Computed values

Calculations on Tl2TcCl6 (Fm-3m) with HSE06 yield a calculated E_g (direct) of 3.07 eV.
Calculations on Al5Sb3Se3 (Pmm2) with r²SCAN+rVV10 yield an electron effective mass of 0.29 mₑ.
With HSE06, we obtain for InCrBr2Cl (P4/mmm) a calculated energy band gap of 0.0 eV.
With r²SCAN+rVV10, we obtain for C15H22O2 (P2_1) a mean C Bader volume of 8.3 Å³, a mean H Bader volume of 6.5 Å³ and a mean O Bader volume of 17.9 Å³.
Calculations on Na2Se·5H2O (Cmcm) with r²SCAN+rVV10 yield a d_NN(O–H) of 0.98 Å, a d_NN(Na–O) of 2.35 Å and a d_NN(H–Se) of 2.38 Å.
Calculations on Y8Sn5Sb (I-4) with r2SCAN yield a d(log moment)/d(log volume) of 1.48 and a bulk modulus of 64.2 GPa.
Calculations on Zr2TiIr9 (P4/mmm) with r2SCAN yield an average imaginary part of the interband relative permittivity (800–2500 nm) of 37.
Calculations on ordered BaBr1.5Cl0.5 (Pn-3m) with HSE06 yield a calculated E_g (direct) of 5.97 eV and a calculated fundamental gap including spin–orbit effects of 5.91 eV.